{"formula": "B2 rhodium aluminide", "sg": "Pm-3m", "case": "Fe_Rh defect, 1 out of 16", "xc": "LDA", "remark": "doubtful: it includes the strain energy of another functional's geometry", "substitution energy E_sub [eV]": 1.02}
{"formula": "B1 zirconium nitride", "case": "P_N defect, dopant: P, 25%", "xc": "r2SCAN", "density of states N(E) averaged over approximately EF ± 0.4 eV [states/eV per atom]": 0.379}
{"formula": "rhombohedral Hf1 Ni1 Si4", "sg": "R-3m", "case": "(11-20) surface plane, slab thickness = 7.3 Å", "xc": "optB88-vdW", "WF [eV]": 4.52}
{"formula": "orthorhombic Mg3 O5 Zn2", "sg": "Immm", "xc": "r2SCAN", "mean atomic volume [Å³ per atom]": 9.5}
{"formula": "monoclinic Hf1 N3 Ti1 Zr1", "sg": "C2", "case": "B_N defect (site 2 of 3), 1 out of 15", "xc": "PBEsol", "density of states N(E) averaged over approximately EF ± 0.4 eV [states/eV per atom]": 0.364}
{"formula": "rhombohedral As1 I6 Sb1", "sg": "R3", "xc": "PBE0@PBE", "calculated energy band gap [eV]": 3.32}
{"formula": "BiTeI", "sg": "P63mc", "xc": "r2SCAN+D4", "mean atomic volume [Å³ per atom]": 39.0}
{"formula": "VOClBr", "sg": "Imm2", "case": "sheet, 3 layers", "xc": "vdW-DF-C09", "remark": "doubtful", "WF [eV]": 5.51}
{"formula": "rhombohedral Bi3 Pt2 Sb1", "sg": "R-3", "case": "(0001) surface plane, slab thickness = 7.9 Å", "xc": "PBEsol", "WF [eV]": 4.14}
{"formula": "rhombohedral Al1 In1 Te2", "sg": "R-3m", "case": "In_i× defect, 28-atom supercell, elemental reference states", "xc": "PET-OMAD-S (machine-learned potential)", "energy of formation [eV]": 1.49}
{"formula": "trigonal Ge2 Se1 Sn1 Te2", "sg": "P3m1", "case": "V_Ge× defect (next to 3 Se and 3 Te), 24 atoms/cell", "xc": "rev-vdW-DF2", "average displacement of first-nearest-neighbor atoms away from the defect site [Å]": -0.008, "largest displacement of a host atom [Å]": 0.505}
{"formula": "monoclinic Cd2 Mg1 Se1 Te2", "sg": "Cm", "case": "(010) surface plane, slab thickness = 11.2 Å", "xc": "r2SCAN", "ionization potential [eV]": 5.87}